a threefold-coordinated As with a dangling bond (bonded to one Al, one Ga and one In) near the interface of Al<sub>2</sub>O<sub>3</sub> on As-terminated (001) In<sub>0.5</sub>Ga<sub>0.5</sub>As (1.0 Å into the In0.5Ga0.5As from interface 2, the lower As-terminated (001) face of In0.5Ga0.5As against Al2O3, total charge 0, reaction: As-H + NH3 → As-NH2 + H2) was studied in RPBE (remark: one path at one site in one model; not checked against measurements), where its energy of the initial state relative to the neutral passivated site alone and NH3 in the gas equals 1.09 eV, its energy of the transition state relative to the neutral passivated site alone and NH3 in the gas equals 3.15 eV and its energy of the final state relative to the neutral passivated site alone and NH3 in the gas equals 2.11 eV.
Within r2SCAN meta-GGA, a C dangling bond (backed by three C, a C on a Si site of the top layer) near the interface of SiO2 on the polar faces of 4H-SiC (model 4) (0.9 Å into the 4H-SiC from interface 1, the Si face, (0001), of 4H-SiC against SiO2, total charge 0, reaction: C-H + NH3 → C-NH2 + H2) (remark: one path at one site in one model; the bonds that change differ from those named; not checked against measurements) is found to have an energy of the initial state relative to the neutral passivated site alone and NH3 in the gas of 0.29 eV, an energy of the transition state relative to the neutral passivated site alone and NH3 in the gas of 4.09 eV and an energy of the final state relative to the neutral passivated site alone and NH3 in the gas of 1.21 eV.